First-principles data

PdTe2Br6 (space group P-1)
functional: rVV10
cell volume per atom: 33.2 Å³ per atom

HfZrGeO6 (space group I4mm)
functional: DFT-r2SCAN
cell volume per atom: 10.3 Å³ per atom